DFT results

crystal; symmetry; theory; remark; maximum zone-center phonon frequency (no LO-TO splitting) [cm-1]
SnPt2Se6; C2/m; PET-MAD-S 1.6+D3(BJ) (machine-learned potential); without LO-TO splitting; 220